compound  theory  remark  segregation energy from the same defect in bulk RuAl (negative if bound) [eV]
diffusion of the pair of substitutional Zr and a vacancy on Ru sites along the Σ3 (112)[1-10] symmetric tilt grain boundary in CsCl-type RuAl  r2SCAN  not checked against measurements  -1.22